When ordered W0.5Mo0.5Ni [Pm, monoclinic] is calculated with DFT-r2SCAN, the unscreened plasma frequency is 5.39 eV, the √⟨v_F²⟩ is 4.05 ×10⁵ m/s, the bulk resistivity × electron mean free path is 7.84 ×10⁻¹⁶ Ω m², the min. plasma freq. is 3.78 eV, the largest intraband plasma frequency is 7.03 eV and the ρλ product along the best axis is 5.47 ×10⁻¹⁶ Ω m².
We ran r²SCAN+rVV10 on Rb2TlTeS [P21/m, monoclinic] and found that its unscreened plasma frequency is 2.68 eV, its √⟨v_F²⟩ is 9.09 ×10⁵ m/s, its bulk resistivity × electron mean free path is 62.0 ×10⁻¹⁶ Ω m², its min. plasma freq. is 0.12 eV, its largest intraband plasma frequency is 4.64 eV and its ρλ product along the best axis is 20.8 ×10⁻¹⁶ Ω m².
We ran r²SCAN+rVV10 on La4PtTeSe2 [P2/m] and found that its unscreened plasma frequency is 2.46 eV, its √⟨v_F²⟩ is 3.30 ×10⁵ m/s, its bulk resistivity × electron mean free path is 29.2 ×10⁻¹⁶ Ω m², its min. plasma freq. is 1.81 eV, its largest intraband plasma frequency is 2.82 eV and its ρλ product along the best axis is 23.0 ×10⁻¹⁶ Ω m².
When Sr6Al2Bi [Immm, orthorhombic] is calculated with DFT-r2SCAN, the unscreened plasma frequency is 1.31 eV, the √⟨v_F²⟩ is 2.36 ×10⁵ m/s, the bulk resistivity × electron mean free path is 74.9 ×10⁻¹⁶ Ω m², the min. plasma freq. is 1.09 eV, the largest intraband plasma frequency is 1.58 eV and the ρλ product along the best axis is 56.5 ×10⁻¹⁶ Ω m².
When Ti3NbSn2 [Cmmm, orthorhombic] is calculated with DFT-r2SCAN, the unscreened plasma frequency is 2.81 eV, the √⟨v_F²⟩ is 3.09 ×10⁵ m/s, the bulk resistivity × electron mean free path is 20.1 ×10⁻¹⁶ Ω m², the min. plasma freq. is 2.59 eV, the largest intraband plasma frequency is 3.05 eV and the ρλ product along the best axis is 17.8 ×10⁻¹⁶ Ω m².
When Y2RuSn2 [C2/m] is calculated with DFT-r2SCAN, the unscreened plasma frequency is 2.73 eV, the √⟨v_F²⟩ is 3.99 ×10⁵ m/s, the bulk resistivity × electron mean free path is 29.3 ×10⁻¹⁶ Ω m², the min. plasma freq. is 1.66 eV, the largest intraband plasma frequency is 3.90 eV and the ρλ product along the best axis is 15.9 ×10⁻¹⁶ Ω m².
When Hf2ZrAg [P4/mmm, tetragonal] is calculated with DFT-r2SCAN, the unscreened plasma frequency is 3.25 eV, the √⟨v_F²⟩ is 3.44 ×10⁵ m/s, the bulk resistivity × electron mean free path is 17.7 ×10⁻¹⁶ Ω m², the min. plasma freq. is 2.81 eV, the largest intraband plasma frequency is 3.44 eV and the ρλ product along the best axis is 15.4 ×10⁻¹⁶ Ω m².
We ran DFT-r2SCAN on SrNiRhGe2 [I-4m2, tetragonal] and found that its unscreened plasma frequency is 4.12 eV, its √⟨v_F²⟩ is 4.86 ×10⁵ m/s, its bulk resistivity × electron mean free path is 15.0 ×10⁻¹⁶ Ω m², its min. plasma freq. is 4.05 eV, its largest intraband plasma frequency is 4.15 eV and its ρλ product along the best axis is 13.6 ×10⁻¹⁶ Ω m².
We ran r²SCAN+U on Ac2CuRuO6 [I4/m, tetragonal] and found that its unscreened plasma frequency is 0.23 eV, its √⟨v_F²⟩ is 0.96 ×10⁵ m/s, its bulk resistivity × electron mean free path is 960 ×10⁻¹⁶ Ω m², its min. plasma freq. is 0.14 eV, its largest intraband plasma frequency is 0.27 eV and its ρλ product along the best axis is 753 ×10⁻¹⁶ Ω m².
We ran DFT-r2SCAN on Sc4Co3Au [P4/mmm] and found that its unscreened plasma frequency is 3.55 eV, its √⟨v_F²⟩ is 4.53 ×10⁵ m/s, its bulk resistivity × electron mean free path is 20.1 ×10⁻¹⁶ Ω m², its min. plasma freq. is 1.33 eV, its largest intraband plasma frequency is 4.25 eV and its ρλ product along the best axis is 14.7 ×10⁻¹⁶ Ω m².
We ran r²SCAN+rVV10 on Y6As2PTe3 [C2/m] and found that its unscreened plasma frequency is 3.21 eV, its √⟨v_F²⟩ is 5.32 ×10⁵ m/s, its bulk resistivity × electron mean free path is 26.9 ×10⁻¹⁶ Ω m², its min. plasma freq. is 2.38 eV, its largest intraband plasma frequency is 3.72 eV and its ρλ product along the best axis is 20.5 ×10⁻¹⁶ Ω m².
When Y5Rh2In4 [Pbam, orthorhombic] is calculated with DFT-r2SCAN, the unscreened plasma frequency is 2.82 eV, the √⟨v_F²⟩ is 3.61 ×10⁵ m/s, the bulk resistivity × electron mean free path is 25.1 ×10⁻¹⁶ Ω m², the min. plasma freq. is 1.91 eV, the largest intraband plasma frequency is 3.98 eV and the ρλ product along the best axis is 15.0 ×10⁻¹⁶ Ω m².